Calculated properties

An In atom (bonded to 5 O at 2.08 to 2.20 Å) in amorphous InGaZnO4 (cooled at 270 K/ps) (defect-free, quenched sample 8) was studied in r2SCAN with semicore states (remark: such values missed their lab check, which had only other elements; a learned potential made the glass), where its quadrupole coupling constant C_Q of ¹¹⁵In equals 287 MHz.